compound, space group, system, theory, result
C15H15N3O2, P-1, at 1 GPa, PBEsol+D3(BJ), mean electron effective mass 3.08 m_e
monoclinic LaIBr, #11, -, r2SCAN+D3(BJ), volume 37 Å³/atom